First-principles data

dielectric-dependent PBE0 gives amorphous Ti0.6Ba0.4O1.6 on GaN (remark: a learned potential made the glass) a calculated insulator gap of 5.710 eV.
dielectric-dependent PBE0 gives amorphous Ba0.7Si0.3O1.3 on 4H-SiC (remark: a learned potential made the glass) a calculated insulator gap of 5.482 eV.